{"compound": "Ba₃Sr₂Si₂N₆", "space_group": "C2/c", "system": "holes", "method": "r2SCAN with spin–orbit coupling", "S at carrier concentration 1e+18 cm⁻³ and T = 600 K [μV/K]": 699, "S at carrier concentration 1e+19 cm⁻³ and T = 600 K [μV/K]": 501, "S at carrier concentration 1e+20 cm⁻³ and T = 600 K [μV/K]": 305, "S at carrier concentration 1e+21 cm⁻³ and T = 600 K [μV/K]": 127}
{"compound": "K₄ZnP₂", "space_group": "R3̄m", "system": "holes", "method": "r2SCAN with spin–orbit coupling", "remark": "The undoped crystal's own electrons and holes change the coefficient by 10 μV/K or more up to 10¹⁸ per cm³ at 900 K, and the second set's often at heavier doping and lower temperature too. Those values hang on the gap, and on giving electrons and holes the same relaxation time. r2SCAN usually makes a gap too narrow. HSE06 gives these bands a gap of 1.69 eV", "S at carrier concentration 1e+18 cm⁻³ and T = 600 K [μV/K]": 803, "S at carrier concentration 1e+19 cm⁻³ and T = 600 K [μV/K]": 604, "S at carrier concentration 1e+20 cm⁻³ and T = 600 K [μV/K]": 406, "S at carrier concentration 1e+21 cm⁻³ and T = 600 K [μV/K]": 205}
{"compound": "Li₂La₂Ti₃O₁₀", "space_group": "I4/mmm", "system": "electrons in the conduction band", "method": "r2SCAN with spin–orbit coupling", "S at carrier concentration 1e+18 cm⁻³ and T = 600 K [μV/K]": -543, "S at carrier concentration 1e+19 cm⁻³ and T = 600 K [μV/K]": -345, "S at carrier concentration 1e+20 cm⁻³ and T = 600 K [μV/K]": -152, "S at carrier concentration 1e+21 cm⁻³ and T = 600 K [μV/K]": -64}
{"compound": "Ag₂PdCl₄", "space_group": "Cmce", "system": "electrons in the conduction band", "method": "HSE06 with spin–orbit coupling", "S at carrier concentration 1e+18 cm⁻³ and T = 600 K [μV/K]": -760, "S at carrier concentration 1e+19 cm⁻³ and T = 600 K [μV/K]": -561, "S at carrier concentration 1e+20 cm⁻³ and T = 600 K [μV/K]": -363, "S at carrier concentration 1e+21 cm⁻³ and T = 600 K [μV/K]": -164}
{"compound": "Sr₆BiAl(BO₃)₆", "space_group": "R3̄", "system": "holes", "method": "HSE06 with spin–orbit coupling", "S at carrier concentration 1e+18 cm⁻³ and T = 600 K [μV/K]": 729, "S at carrier concentration 1e+19 cm⁻³ and T = 600 K [μV/K]": 530, "S at carrier concentration 1e+20 cm⁻³ and T = 600 K [μV/K]": 331, "S at carrier concentration 1e+21 cm⁻³ and T = 600 K [μV/K]": 120}
{"compound": "Ta₂Rh₂InSb", "space_group": "I4̄2d", "system": "electrons in the conduction band", "method": "HSE06 with spin–orbit coupling", "S at carrier concentration 1e+18 cm⁻³ and T = 600 K [μV/K]": -585, "S at carrier concentration 1e+19 cm⁻³ and T = 600 K [μV/K]": -389, "S at carrier concentration 1e+20 cm⁻³ and T = 600 K [μV/K]": -204, "S at carrier concentration 1e+21 cm⁻³ and T = 600 K [μV/K]": -77}
{"compound": "Sr2Nb2O7", "space_group": "C2/m", "system": "holes", "method": "r2SCAN with spin–orbit coupling", "S at carrier concentration 1e+18 cm⁻³ and T = 600 K [μV/K]": 753, "S at carrier concentration 1e+19 cm⁻³ and T = 600 K [μV/K]": 555, "S at carrier concentration 1e+20 cm⁻³ and T = 600 K [μV/K]": 360, "S at carrier concentration 1e+21 cm⁻³ and T = 600 K [μV/K]": 185}
{"compound": "wurtz-stannite AgCd₂GaS₄", "system": "holes", "method": "HSE06 with spin–orbit coupling", "S at carrier concentration 1e+18 cm⁻³ and T = 600 K [μV/K]": 657, "S at carrier concentration 1e+19 cm⁻³ and T = 600 K [μV/K]": 459, "S at carrier concentration 1e+20 cm⁻³ and T = 600 K [μV/K]": 271, "S at carrier concentration 1e+21 cm⁻³ and T = 600 K [μV/K]": 117}
{"compound": "Ag₅ScF₈", "space_group": "C2", "system": "holes", "method": "r2SCAN with spin–orbit coupling", "remark": "The undoped crystal's own electrons and holes change the coefficient by 10 μV/K or more up to 10¹⁹ per cm³ at 900 K, and the second set's often at heavier doping and lower temperature too. Those values, of which some even have their sign reversed, hang on the gap, and on giving electrons and holes the same relaxation time. r2SCAN usually makes a gap too narrow. HSE06 gives these bands a gap of 2.71 eV; The holes are so heavy that they may hop rather than move in bands, which the calculation assumes", "S at carrier concentration 1e+18 cm⁻³ and T = 600 K [μV/K]": 824, "S at carrier concentration 1e+19 cm⁻³ and T = 600 K [μV/K]": 626, "S at carrier concentration 1e+20 cm⁻³ and T = 600 K [μV/K]": 427, "S at carrier concentration 1e+21 cm⁻³ and T = 600 K [μV/K]": 230}
{"compound": "K₂Au₂SnS₄", "space_group": "P1̄", "system": "electrons in the conduction band", "method": "HSE06 with spin–orbit coupling", "S at carrier concentration 1e+18 cm⁻³ and T = 600 K [μV/K]": -492, "S at carrier concentration 1e+19 cm⁻³ and T = 600 K [μV/K]": -297, "S at carrier concentration 1e+20 cm⁻³ and T = 600 K [μV/K]": -127, "S at carrier concentration 1e+21 cm⁻³ and T = 600 K [μV/K]": -64}
{"compound": "ThAs₂", "space_group": "Pnma", "system": "electrons in the conduction band", "method": "HSE06 with spin–orbit coupling", "S at carrier concentration 1e+18 cm⁻³ and T = 600 K [μV/K]": 35, "S at carrier concentration 1e+19 cm⁻³ and T = 600 K [μV/K]": 32, "S at carrier concentration 1e+20 cm⁻³ and T = 600 K [μV/K]": 2, "S at carrier concentration 1e+21 cm⁻³ and T = 600 K [μV/K]": -45}
{"compound": "TmIr3B2", "space_group": "P6/mmm", "system": "holes", "method": "r2SCAN with spin–orbit coupling", "remark": "The undoped crystal's own electrons and holes change the coefficient by 10 μV/K or more up to 10²¹ per cm³ at 300 K, up to 10²¹ at 600 K and up to 10²¹ at 900 K, and the second set's often at heavier doping and lower temperature too. Those values, of which some even have their sign reversed, hang on the overlap, and on giving electrons and holes the same relaxation time. r2SCAN can close a real gap. In the DFT code and without spin-orbit coupling, HSE06 gives these bands no gap", "S at carrier concentration 1e+18 cm⁻³ and T = 600 K [μV/K]": -21, "S at carrier concentration 1e+19 cm⁻³ and T = 600 K [μV/K]": -21, "S at carrier concentration 1e+20 cm⁻³ and T = 600 K [μV/K]": -21, "S at carrier concentration 1e+21 cm⁻³ and T = 600 K [μV/K]": -20}
{"compound": "TlNdSe₂", "space_group": "R3̄m", "system": "electrons in the conduction band", "method": "HSE06", "S at carrier concentration 1e+18 cm⁻³ and T = 600 K [μV/K]": -689, "S at carrier concentration 1e+19 cm⁻³ and T = 600 K [μV/K]": -491, "S at carrier concentration 1e+20 cm⁻³ and T = 600 K [μV/K]": -295, "S at carrier concentration 1e+21 cm⁻³ and T = 600 K [μV/K]": -116}
{"compound": "HfZr₃O₈", "space_group": "P1", "system": "electrons in the conduction band", "method": "HSE06 with spin–orbit coupling", "S at carrier concentration 1e+18 cm⁻³ and T = 600 K [μV/K]": -792, "S at carrier concentration 1e+19 cm⁻³ and T = 600 K [μV/K]": -594, "S at carrier concentration 1e+20 cm⁻³ and T = 600 K [μV/K]": -396, "S at carrier concentration 1e+21 cm⁻³ and T = 600 K [μV/K]": -208}
{"compound": "YInO₃", "space_group": "R3̄c", "system": "holes", "method": "r2SCAN with spin–orbit coupling", "S at carrier concentration 1e+18 cm⁻³ and T = 600 K [μV/K]": 793, "S at carrier concentration 1e+19 cm⁻³ and T = 600 K [μV/K]": 595, "S at carrier concentration 1e+20 cm⁻³ and T = 600 K [μV/K]": 396, "S at carrier concentration 1e+21 cm⁻³ and T = 600 K [μV/K]": 201}
{"compound": "HP2-SiS₂", "system": "electrons in the conduction band", "method": "HSE06 with spin–orbit coupling", "S at carrier concentration 1e+18 cm⁻³ and T = 600 K [μV/K]": -610, "S at carrier concentration 1e+19 cm⁻³ and T = 600 K [μV/K]": -412, "S at carrier concentration 1e+20 cm⁻³ and T = 600 K [μV/K]": -217, "S at carrier concentration 1e+21 cm⁻³ and T = 600 K [μV/K]": -56}
{"compound": "AgTaO₃", "space_group": "R3̄c", "system": "electrons in the conduction band", "method": "HSE06 with spin–orbit coupling", "S at carrier concentration 1e+18 cm⁻³ and T = 600 K [μV/K]": -687, "S at carrier concentration 1e+19 cm⁻³ and T = 600 K [μV/K]": -489, "S at carrier concentration 1e+20 cm⁻³ and T = 600 K [μV/K]": -294, "S at carrier concentration 1e+21 cm⁻³ and T = 600 K [μV/K]": -116}
{"compound": "AgCuGeSe₃", "space_group": "Cc", "system": "holes", "method": "r2SCAN with spin–orbit coupling", "remark": "The undoped crystal's own electrons and holes change the coefficient by 10 μV/K or more up to 10¹⁹ per cm³ at 300 K, up to 10²⁰ at 600 K and up to 10²⁰ at 900 K, and the second set's often at heavier doping and lower temperature too. Those values, of which some even have their sign reversed, hang on the gap, and on giving electrons and holes the same relaxation time. r2SCAN usually makes a gap too narrow. HSE06 gives these bands a gap of 0.41 eV", "S at carrier concentration 1e+18 cm⁻³ and T = 600 K [μV/K]": -42, "S at carrier concentration 1e+19 cm⁻³ and T = 600 K [μV/K]": 21, "S at carrier concentration 1e+20 cm⁻³ and T = 600 K [μV/K]": 219, "S at carrier concentration 1e+21 cm⁻³ and T = 600 K [μV/K]": 104}
{"compound": "PtTi3S8", "space_group": "R-3m", "system": "holes", "method": "HSE06 with spin–orbit coupling", "S at carrier concentration 1e+18 cm⁻³ and T = 600 K [μV/K]": 575, "S at carrier concentration 1e+19 cm⁻³ and T = 600 K [μV/K]": 383, "S at carrier concentration 1e+20 cm⁻³ and T = 600 K [μV/K]": 206, "S at carrier concentration 1e+21 cm⁻³ and T = 600 K [μV/K]": 69}
{"compound": "UO₂(OH)₂", "space_group": "Cmce", "system": "electrons in the conduction band", "method": "HSE06 with spin–orbit coupling", "remark": "The electrons are so heavy that they may hop rather than move in bands, which the calculation assumes", "S at carrier concentration 1e+18 cm⁻³ and T = 600 K [μV/K]": -790, "S at carrier concentration 1e+19 cm⁻³ and T = 600 K [μV/K]": -591, "S at carrier concentration 1e+20 cm⁻³ and T = 600 K [μV/K]": -393, "S at carrier concentration 1e+21 cm⁻³ and T = 600 K [μV/K]": -196}
{"compound": "HgZnTe2", "space_group": "Pmn21", "system": "electrons", "method": "HSE06 with spin–orbit coupling", "S at carrier concentration 1e+18 cm⁻³ and T = 600 K [μV/K]": -254, "S at carrier concentration 1e+19 cm⁻³ and T = 600 K [μV/K]": -100}
{"compound": "Sr₃Ag₂Sc₂O₅S₂", "space_group": "I4/mmm", "system": "electrons in the conduction band", "method": "r2SCAN with spin–orbit coupling", "S at carrier concentration 1e+18 cm⁻³ and T = 600 K [μV/K]": -510, "S at carrier concentration 1e+19 cm⁻³ and T = 600 K [μV/K]": -314, "S at carrier concentration 1e+20 cm⁻³ and T = 600 K [μV/K]": -136}
{"compound": "Ag₂PbO₂", "space_group": "C2/c", "system": "electrons in the conduction band", "method": "r2SCAN with spin–orbit coupling", "S at carrier concentration 1e+18 cm⁻³ and T = 600 K [μV/K]": -517, "S at carrier concentration 1e+19 cm⁻³ and T = 600 K [μV/K]": -321, "S at carrier concentration 1e+20 cm⁻³ and T = 600 K [μV/K]": -144, "S at carrier concentration 1e+21 cm⁻³ and T = 600 K [μV/K]": -65}
{"compound": "Zr₃Ni₄Bi₂Sb₂", "space_group": "I4̄2m", "system": "holes", "method": "r2SCAN with spin–orbit coupling", "remark": "The undoped crystal's own electrons and holes change the coefficient by 10 μV/K or more up to 10¹⁸ per cm³ at 600 K and up to 10¹⁹ at 900 K, and the second set's often at heavier doping and lower temperature too. Those values, of which some even have their sign reversed, hang on the gap, and on giving electrons and holes the same relaxation time. HSE06 gives these bands a gap of 0.59 eV", "S at carrier concentration 1e+18 cm⁻³ and T = 600 K [μV/K]": 383, "S at carrier concentration 1e+19 cm⁻³ and T = 600 K [μV/K]": 410, "S at carrier concentration 1e+20 cm⁻³ and T = 600 K [μV/K]": 218, "S at carrier concentration 1e+21 cm⁻³ and T = 600 K [μV/K]": 78}